Calculated properties

We ran DFT-LDA on N substituting for O in rutile-type ZrO2 [P42/mnm] (1 in 16) and found that its net spin magnetization integrated over the cell is 1 μB and its highest spin moment of any atom is 0.636 μB.